- LaSrO4 [C2/m, #12], C2/m-type order, 64% pairs of dissimilar atoms: HSE06 (remark: doubtful: it includes the strain energy of another functional's geometry) energy relative to the Cm order -10.39 meV/atom
- ordered GeSe0.25S0.75 [Pm, #6], Pm-type order, 33% pairs of dissimilar atoms: HSE06 (remark: doubtful: it includes the strain energy of another functional's geometry) energy relative to the Cm order 0.364 meV/atom
- Ga3AlTeSeS2 [P1, #1], P1-type order, 50% pairs of dissimilar atoms: rev-vdW-DF2 (remark: doubtful: it relaxed to a cell whose proportions differ from the given one's by over 8%) energy relative to the Cm order 14.12 meV/atom
- BiSbS4 [P1, #1], P1-type order, 60% pairs of dissimilar atoms: B1WC (remark: doubtful: it includes the strain energy of another functional's geometry) energy relative to the Cm order 1.850 meV/atom
- ordered SiS1.5Se0.5 [P1, #1], chemically ordered, P1: PET-OMat-S (machine-learned potential) (remark: doubtful: it includes the strain energy of another functional's geometry) energy relative to the Cm order -0.328 meV/atom
- ordered Ta0.5Nb0.5C [C2/m, #12], chemically ordered, C2/m: LDA (remark: doubtful: it includes the strain energy of another functional's geometry) energy relative to the Cm order 0.660 meV/atom
- GaAgSeSO8 [C2/m, #12], C2/m-type order, 100% pairs of dissimilar atoms: SCAN+rVV10 energy relative to the Cm order -1.658 meV/atom
- AuAg3Sb4Te4 [P-1, #2], P-1-type order, 33% pairs of dissimilar atoms: PET-OMat-S (machine-learned potential) energy relative to the Cm order 0.676 meV/atom